Computed values

Task: estimate the r2SCAN + spin-orbit coupling + Boltzmann transport with a constant mean free path result for α-Nb<sub>2</sub>C [Pnma, #62] (relaxed using the r2SCAN functional, b the shortest axis and a the longest) (remark: the same calculation in r2SCAN missed its lab check).
Answer: apparent carrier conc. n<sub>Hall</sub> at 295 K (from magnitude of avg. R<sub>H</sub>) 0.359 ×10²² cm⁻³ and Hall mobility per nm of mean free path at 295 K 4.25 cm²/(V s)

Q: What does ωB97M-V/SMD//B3LYP-D4 give for aqueous-phase acidic hydrolysis of the silicon–nitrogen bond by H<sub>3</sub>O⁺ in silicon nitride modeled as the SiH(OH)<sub>2</sub>-NHSiH<sub>3</sub> cluster (associative pathway, 3 additional explicit waters, etchant concentration 1 mol/L) (remark: this method missed its lab check)?
A: The G<sub>rel</sub> of the reactant complex (RC) at 25 °C, with the infinitely separated reactants set to zero is 28.9 kJ/mol, the G(adduct intermediate) − G(separated reactants) at 25 °C is 18.8 kJ/mol, the Gibbs free energy of TS2 (Si–N bond cleavage with H transfer) relative to the separated reactants at 25 °C is 28.5 kJ/mol and the relative free energy of the product complex (PC) at 25 °C, with the sum of the isolated reactants set to zero is -32.5 kJ/mol.

Q: What does r2SCAN meta-GGA give for the bound vacancy–iodine pair in W [Im-3m, #229] (I at a site neighboring 14 W)?
A: The smallest ħω of the three localized I modes in a rigid host lattice is 18 meV, the I vibrational energy ħω (middle of three modes, frozen host lattice) is 18 meV and the highest vibrational mode energy ħω of I (host atoms fixed) is 18 meV.

Task: estimate the scalar-relativistic Hartree-Fock result for an isolated system of one neutral cobalt atom and one neutral zinc atom (lowest-lying state found, central collision (b = 0), energy in the centre-of-mass frame) (remark: not checked against measurements).
Answer: turning-point distance for a collision energy of 3 eV 2.000 Å, turning-point distance for a collision energy of 10 eV 1.570 Å, turning-point distance for a collision energy of 30 eV 1.272 Å, turning-point distance for a collision energy of 100 eV 0.988 Å, turning-point distance for a collision energy of 300 eV 0.755 Å and turning-point distance for a collision energy of 1000 eV 0.533 Å

Q: What does HSE06 hybrid DFT give for a Ga DB backed by three As atoms near the GaAs(110)/HfO<sub>2</sub> interface (GaAs side of interface 2, the lower (110) face of GaAs against HfO<sub>2</sub>, 0.9 Å in) (remark: one site in one model; this method failed its lab check on Si and SiC)?
A: The Fermi level position above the GaAs VBM where the stable charge state changes between +1 and 0 is 1.12 eV and the Fermi level position above the GaAs VBM where the stable charge state changes between 0 and -1 is 1.14 eV.

Task: estimate the RPBE//rev-vdW-DF2 result for the surface step MoCl* + H* → Mo* + HCl* on the Mo(321) surface (remark: probably too high; only an estimate, as no saddle converged; the top lies below the separated reactants or products).
Answer: E<sub>a</sub> relative to separately adsorbed reactants 2.41 eV

Q: What does r2SCAN meta-GGA give for an interstitial O2 molecule in amorphous In-Ga-Zn oxide (In:Ga:Zn = 2:1:2) (mean over sites beside voids) (remark: a learned potential made the glass; not checked against measurements, and a related check on crystals missed)?
A: The transition level (0/-2) below E<sub>c</sub> is 0.21 eV, the acceptor level (0/-1) below E<sub>c</sub> is 0.36 eV and the double acceptor level (-1/-2) below E<sub>c</sub> is 0.05 eV.

Task: estimate the r2SCAN+rVV10//rev-vdW-DF2 result for the reaction Rh(C2H4)2Cp(g) + 9 HCOOH(g) → Rh(s) + 18 CO(g) + 31/2 H2(g) (remark: this method missed its lab check, putting depositions too far uphill).
Answer: reaction energy without zero-point or thermal corrections 23.47 eV, reaction free energy ΔG(T = 200 °C, p<sub>i</sub> = 1 bar for each gas) 4.14 eV, reaction free energy ΔG(T = 300 °C, p<sub>i</sub> = 1 bar for each gas) 0.92 eV and reaction free energy ΔG(T = 400 °C, p<sub>i</sub> = 1 bar for each gas) -2.31 eV

Task: estimate the rev-vdW-DF2 result for a 3-atom Ru cluster on monolayer WSe2 (lowest form found, unreacted with the surface) (remark: the same calculation in r2SCAN+rVV10 missed its lab check).
Answer: cluster binding energy per atom vs. separated adatoms on the surface (positive = bound) 1.06 eV, E<sub>f</sub>/atom, referenced to the bulk metal 3.58 eV and mean adsorption energy per atom relative to free atoms (positive = exothermic) 3.58 eV

Q: What does ωB97M-V//r2SCAN+rVV10 give for the reaction In* + 3 F* + 3 Ga(NMe2)3(g) → In vacancy + In(NMe2)3(g) + 3 GaF(NMe2)2(g) at a top In atom (originally bonded to 3 O and 3 F) on fluorinated (111) facet of bixbyite In<sub>2</sub>O<sub>3</sub> carrying 3.4 F per square nanometre (simulation cell with a 1.78 nm² cross-section parallel to the surface) (remark: r2SCAN+rVV10 missed its lab check on which materials etch)?
A: The overall energy of reaction per atom etched is 6.32 eV.

Q: What does r2SCAN meta-GGA give for polar orthorhombic (Pca21) ZrO2 with Ga on 6.25% of the cation sites and Ta on 6.25% of the cation sites (stress-free, one quasi-random Zr28Ga2Ta2O64 cell, lowest unconstrained path found for polarization reversal in 32 formula units) (remark: not checked against measurements)?
A: The polarization switching barrier is 12.3 meV per formula unit.

Q: What does ωB97M-V//PBE0-D3(BJ) give for the gas-phase reaction Sr(OiPr)2 → SrH(OiPr) + Me2CO (remark: not checked against measurements)?
A: The reaction enthalpy at 298 K is 203.2 kJ/mol, the G(products) − G(reactants) at 298 K and 1 bar is 149 kJ/mol, the G(products) − G(reactants) at 500 K and 1 bar is 111 kJ/mol and the G(products) − G(reactants) at 700 K and 1 bar is 72 kJ/mol.

Q: What does DFT (PBEsol) give for interstitial B in the stack Ru(0001)/amorphous SiO<sub>2</sub>/Ru(0001), with 1.1 additional O/nm² (1.4 angstrom from the electrode's outer atomic plane at interface no. 1, 10.5×10¹³ per square centimetre) (remark: one site in one model; not checked against measurements)?
A: The formation energy at the electrode's Fermi level (against α-rhombohedral B) is -1.33 eV.

Q: What does transition-state theory on optB88-vdW//r2SCAN+rVV10 give for the reaction C2H3O2* + H* → AcOH at a full inhibitor layer of acetic acid (bound by AcOH + NH2* → C2H3O2* + NH3; 4.3 per nm²) on amorphous Si<sub>3</sub>N<sub>4</sub> with surface densities of 4.3 NH<sub>2</sub> and 4.3 NH per nm² (cell footprint 1.16 nm²) (remark: r2SCAN+rVV10 missed its lab check on layers' densities and losses; a higher saddle may lie on the way; its edge-sharing tetrahedra may be unusually reactive; one patch of a glass that a learned potential made; the loss may only thin the layer; the saddle may be that of another motion; the slab has a lower form)?
A: The lg(r<sub>net</sub> / s⁻¹) per site, competing pathways excluded, T = 150 °C is -29.2, the lg(r<sub>net</sub> / s⁻¹) per site, competing pathways excluded, T = 250 °C is -20.1, the lg(r<sub>net</sub> / s⁻¹) per site, competing pathways excluded, T = 350 °C is -14.0 and the lg(r<sub>net</sub> / s⁻¹) per site, competing pathways excluded, T = 450 °C is -9.6.

Task: estimate the ωB97X-D3(BJ) result for an intermediate of the gas-phase ligand exchange ScBr3 + Al(CH3)2Cl → ScBr2Cl + Al(CH3)2Br (singlet, with both the old and the new bonds).
Answer: S − ΣS(free reactants) at 298 K, 1 bar -172.6 J/(mol K) and overall charge on the first reactant's atoms by Hirshfeld (stockholder) partitioning -0.04 e

Q: What does rev-vdW-DF2//r2SCAN+rVV10 give for the reaction AsH3(g) → AsH2* + H* (dissociative adsorption) at the two atoms of one dimer (bare As and bare As) on clean GaAs(001)-β2(2×4) (the dimer is a top one, 2.55 nm² cell) (remark: not checked against measurements; the adsorbed state is at another site)?
A: The precursor-state adsorption energy before reaction (negative = bound) is -0.52 eV.

Q: What does r2SCAN+rVV10 give for the reaction [C6H15O3Si]* + Ru(PhEt)(Et-chd) → [C6H15O3Si]Ru(PhEt)* + Et-chd (Ru(PhEt)(Et-chd) = (1-ethyl-1,4-cyclohexadiene)(ethylbenzene)ruthenium) at a full inhibitor layer of trimethoxy(propyl)silane (bound by Si(nPr)(OMe)3 → SiC6H15O3* + ½ H2; 1.9 per nm²) on clean (0001) facet of Ru (cell footprint 1.57 nm²) (remark: not checked against measurements; from a constrained structure, not a true saddle; the products lie above the transition state)?
A: The saddle-point energy relative to the isolated reactants is 1.70 eV.

Q: What does HSE06 on r2SCAN geometries give for an In atom (bonded to 6 O; 3.91 Å from the defect) at interstitial H (charge +1; as a hydroxyl; nearest metals In at 2.7 Å, In at 2.8 Å, In at 2.8 Å, In at 3.0 Å and In at 3.0 Å) in a-InGaO (In:Ga = 3:1) (remark: such values missed their lab check, which had only other elements; a learned potential made the glass; includes a lasting rearrangement of the glass)?
A: The ¹¹⁵In C_Q is -190 MHz.

Task: estimate the r2SCAN+rVV10 result for the reaction Si-H* + AsH3 → Si-AsH2* + H2 on Si(110):H with one Si–H bond per top-layer atom (cell footprint 1.25 nm²).
Answer: H-H separation at the saddle point (bond formed in the reaction) 0.94 Å, As–Si separation at the saddle point for the bond that forms 2.84 Å, d<sub>TS</sub>(Si–H) of the bond cleaved in the reaction 1.83 Å, d<sub>TS</sub>(As–H) of the bond cleaved in the reaction 1.82 Å, lower limit of the transition-state imaginary frequency 895 cm^-1 and ΔE<sub>ZPE</sub> of the transition state with respect to the isolated reactants -0.04 eV

Q: What does LAK on r2SCAN geometries give for an O atom (bonded to 1 In, 1 Ga and 2 Zn; 3.66 Å from the defect) at an O vacancy (charge 0; the missing O was bonded to 1 In and 2 Zn; nearest metals Zn at 1.4 Å, In at 1.7 Å, Zn at 1.8 Å, In at 3.2 Å and Zn at 3.5 Å) in non-crystalline InGaZnO<sub>4</sub> formed by cooling at 270 kelvin per picosecond (remark: such values missed their lab check; a learned potential made the glass; the structure isn't a minimum in HSE06)?
A: The nuclear quadrupole coupling constant C_Q of ¹⁷O is -2.79 MHz.

Task: estimate the r2SCAN meta-GGA result for a Zn atom (bonded to 4 O; 3.03 Å from the defect) at interstitial H (charge -1; as H on metal; nearest metals In at 2.0 Å, In at 2.0 Å, In at 2.3 Å, Zn at 3.0 Å and Zn at 3.0 Å) in amorphous phase of In-Ga-Zn-O with 4:2:3 cation stoichiometry (remark: such values missed their lab check; a learned potential made the glass; usually not the lowest form at this charge; includes a lasting rearrangement of the glass).
Answer: ⁶⁷Zn NMR quadrupolar coupling parameter C_Q 26.9 MHz and quadrupole asymmetry parameter η 0.89

Q: What does r2SCAN+rVV10 give for polar orthorhombic (Pca21) HfO2 with Sc on 12.5% of the cation sites and compensating vacancies on 3.12% of the O sites ((111) film at +2% biaxial strain, one quasi-random Hf28Sc4O62 cell, single domain, axis 1 the long one and 3 along the polarization as counted from fluorite) (remark: not checked against measurements)?
A: The piezoelectric charge constant d<sub>33</sub>,f of a clamped film, perpendicular to the film plane is 0.47 pm/V.

Q: What does HSE06 hybrid DFT give for a regular Zn-O bond near the interface of amorphous HfO2 on amorphous InGaZnO4 (0.4 Å into the amorphous HfO2 from interface 1, total charge 0, reaction: among the atoms of Zn-O + HF, a step that breaks Ga-O, Ga-O, Zn-O, Zn-O, O-H, Hf-O and Hf-O and forms Zn-O, O-H and Hf-O) (remark: one path at one site in one model; a more direct path may be much lower; more than one step, with one saddle converged; not checked against measurements)?
A: The forward energy barrier is 1.97 eV and the reverse energy barrier is 2.23 eV.

Task: estimate the TASK on r2SCAN geometries result for SiGe:Tl (F-43m, [Tl] = 1.5×10²¹ cm⁻³, 6.25% of the Ge sublattice) (neutral dopants arranged periodically in an ordered alloy, fixed undoped r2SCAN cell, without spin-orbit interaction) (remark: not checked against measurements).
Answer: scattering potential of the dopant for valence band holes (product of cell volume and r.m.s. matrix element, wave vector change 0.80 Å⁻¹, 0.36 eV from the band edge) 170 eV Å³

Task: estimate the r2SCAN-D4//ωB97X-D3(BJ) result for the gas-phase dissociative electron attachment e⁻ + PO2Cl → PO2⁻ + Cl (remark: not checked against measurements).
Answer: minimum energy thermochemically required for the reaction at 0 K 0.33 eV

Q: What does PBEsol on rescaled r2SCAN geometries (VASP) give for C interstitial at the (111) ISF in Ag [Fm-3m, #225] (with respect to its lowest-energy site in the bulk) (remark: not checked against measurements)?
A: The site energy ΔE for 6-fold Ag coordination, 0.0 Å from the central plane of the planar defect is -0.206 eV.

Task: estimate the r2SCAN meta-GGA result for BaTiO<sub>3</sub> [P4mm, #99] (tetragonal perovskite structure, in tension along [100], other stresses relaxed) (remark: in r2SCAN the structure is unstable, or nearly so, even before it's strained).
Answer: deformation energy ΔE at 30% strain in tension 369.9 meV per atom and deformation energy ΔE at 32.5% strain in tension 408.3 meV per atom

Task: estimate the rev-vdW-DF2 result for the fragmentation of adsorbed CH<sub>3</sub>C(CH<sub>2</sub>)N into CH<sub>3</sub>CN and CH<sub>2</sub> adspecies on Si-terminated CoSi<sub>2</sub>(111) (remark: this method missed its lab check).
Answer: energy barrier for the surface reaction from the adsorbed initial state 1.59 eV

Q: What does LAK on r2SCAN geometries give for an O atom (bonded to 3 In and 1 Zn at 2.10 to 2.21 Å) in amorphous phase of In-Ga-Zn-O with 3:1:2 cation stoichiometry (pristine, quenched model 6) (remark: such values missed their lab check; a learned potential made the glass)?
A: The nuclear quadrupole coupling constant C_Q of ¹⁷O is -2.08 MHz.

Q: What does transition-state theory on optB88-vdW//r2SCAN+rVV10 give for tricarbonyl(trimethylenemethane)ruthenium adsorbed on dried a-SiO<sub>2</sub> substrate with strained Si exposed at the surface and free OH at 1.4 groups/nm² (cell footprint 1.45 nm²) (remark: not checked against measurements; one patch of a glass that a learned potential made; the slab has a lower form)?
A: The Arrhenius desorption activation energy of the intact molecule at 250 °C is 0.77 eV, the 150 °C rate constant for desorption as the intact molecule, as log10(k/s⁻¹) is 8.4, the 250 °C rate constant for desorption as the intact molecule, as log10(k/s⁻¹) is 10.2, the 350 °C rate constant for desorption as the intact molecule, as log10(k/s⁻¹) is 11.4 and the 450 °C rate constant for desorption as the intact molecule, as log10(k/s⁻¹) is 12.2.

Task: estimate the r2SCAN ΔSCF on HSE06 geometries result for an As atom (bonded to 4 Ga at 2.45 to 2.46 Å; 7.7 Å into the GaAs from the interface) in a stack of epitaxial In<sub>0.5</sub>Ga<sub>0.5</sub>P constrained to the in-plane lattice of its GaAs(001) substrate (remark: atoms' shifts narrowly missed their lab check; one small model of the interface; the alloy is an ordered stand-in).
Answer: As 3d core-level shift with respect to the mean binding energy in the GaAs interior 0.00 eV

Q: What does r2SCAN meta-GGA give for the N dopant at the O site of amorphous Ga-Zn-O with cation ratio Ga:Zn = 1:5 (oxygen site, original nearest neighbors: Ga 1.82 Å, Zn 1.94 Å, Zn 2.07 Å, Zn 2.11 Å) (remark: a learned potential made the glass; not checked against measurements, and a related check on crystals missed; one site in one model; includes a lasting rearrangement of the glass)?
A: The transition level (+1/-1) above E<sub>v</sub> is 0.72 eV.